| Crystal | Symmetry | experimental value | Functional | Result |
|---|---|---|---|---|
| monoclinic TaScBa2S6 | P2_1/c | - | r2SCAN | shear modulus 34.6 GPa; Young's modulus 90.1 GPa; Poisson ratio 0.30; density 4.80 g/cm³; hydrostatic bulk modulus 75.6 GPa; universal anisotropy index 0.17 |
| monoclinic MnLaTeO6 | C2/c | - | r²SCAN+U | bulk over shear modulus 2.52; longitudinal sound speed 6.05 km/s; transverse sound speed 3.08 km/s; mean sound speed 3.45 km/s; Debye temperature 431 K; minimum lattice thermal conductivity 1.2 W/(m K) |
| rhombohedral AgPt3Y4 | R-3m | - | r2SCAN | absorption of a small sphere in water (400 to 700 nm) 29 μm²/μm³; absorption of a small sphere in water (700 to 1350 nm) 7.8 μm²/μm³ |
| La4PtCu3 | Pmm2 | - | r2SCAN | electrons per atom (filled shells, Cu 3d) 9.7; band centre from the Fermi level (filled shells, Cu 3d) -3.19 eV |
| Mg2InSn3 | Cmmm | - | r2SCAN | quadrupole coupling size (In) 116 MHz; highest NQR line (In) 18.7 MHz |
| hexagonal Al3Sr | P6_3/mmc | - | r2SCAN | states at the Fermi level per eV per atom of its element (Sr 4d) 0.70; states at the Fermi level per eV per atom of its element (Al 3p) 0.52 |
| monoclinic ZnAu8Ni2 | C2/m | - | r2SCAN | electrons per atom (filled shells, Ni 3d) 9.0; band centre from the Fermi level (filled shells, Ni 3d) -1.04 eV; electrons per atom (filled shells, Au 5d) 9.7; band centre from the Fermi level (filled shells, Au 5d) -4.58 eV; electrons per atom (filled shells, Zn 3d) 10; band centre from the Fermi level (filled shells, Zn 3d) -7.77 eV |
| cubic AuAgSc2 | Fm-3m | - | r2SCAN | nearest neighbours (Sc–Ag) 2.94 Å; nearest neighbours (Sc–Au) 2.94 Å |
| rhombohedral Ca3SeF3 | R-3 | - | r2SCAN | nearest neighbours (Ca–F) 2.33 Å; nearest neighbours (Ca–Se) 2.90 Å |
| KMoH2Br8 | P-1 | - | HSE06 | calculated least direct gap 1.16 eV |
| hexagonal SnNi | P6_3/mmc | - | r2SCAN | mean Bader charge (Ni) -0.43 e; mean Bader charge (Sn) 0.43 e |
| triclinic Co2ZnSbO6 | P1 | - | r²SCAN+U | gap slope with pressure -2.2 meV/GPa; calculated gap slope with log volume 0.36 eV; calculated least direct gap slope with log volume 0.18 eV; log moment slope with log volume 0.31; hydrostatic bulk modulus 166 GPa |
| orthorhombic ZrCoCuS4 | Imma | - | HSE06 | calculated least direct gap 0.86 eV; calculated band gap with spin-orbit coupling 0.86 eV |
| LiGeN | P63mc | - | r²SCAN + spin-orbit coupling | valence spin splitting 13 meV; conduction spin splitting 0.00 meV; conduction spin splitting coefficient α 0.06 eV Å |
| tetragonal Sn3AgK3Se8 | P4/nbm | density 4.592 g/cm³ (tetragonal, single crystal, calculated from X-ray cell) | r²SCAN+rVV10 | shear modulus 12.6 GPa; Young's modulus 31.8 GPa; Poisson ratio 0.26; density 4.60 g/cm³; hydrostatic bulk modulus 21.7 GPa; universal anisotropy index 0.43 |
| monoclinic RhNb2Ti8 | C2/m | - | r2SCAN | largest spin moment within a sphere 0.41 μB |
| tetragonal SnRh5Y2B2 | P4/mbm | - | r2SCAN | absorption of a small sphere in water (400 to 700 nm) 14 μm²/μm³; absorption of a small sphere in water (700 to 1350 nm) 6.1 μm²/μm³ |
| La3Rh2In4 | P-6 | - | r2SCAN | shear modulus 27.5 GPa; Young's modulus 73.7 GPa; Poisson ratio 0.34; density 8.01 g/cm³; hydrostatic bulk modulus 76.3 GPa; universal anisotropy index 0.90 |
| Au5As | Amm2 | - | r2SCAN | interband ε2 (3 eV) 11; interband ε2 (5 eV) 5.9 |
| trigonal LuLiTeS | P3m1 | - | r²SCAN+rVV10 | volume 25 Å³/atom |
| Sr4Mg3F14 | P-62m | - | r²SCAN shifted to the HSE06 gap | onset of direct absorption at 1 per μm 9.28 eV; calculated onset above band gap 0.02 eV; onset of direct absorption at 10 per μm 10.03 eV; direct absorption at 589 nm 0.00 per μm; efficiency of an ideal solar cell 0.5 μm thick by direct absorption 0.0 % |
| monoclinic PaS2Br2 | C2/m | - | r²SCAN+rVV10 | site moments (Pa) 0.88 μB |
| orthorhombic Cu3Ni | Cmmm | - | r2SCAN | mean interband ε2 from 800 to 2500 nm 31 |
| AgCdInCl6 | P-31c | - | r²SCAN+rVV10 | mean Bader basin volume (Ag) 19.6 Å³; mean Bader basin volume (Cd) 15.7 Å³; mean Bader basin volume (In) 13.6 Å³; mean Bader basin volume (Cl) 28.4 Å³ |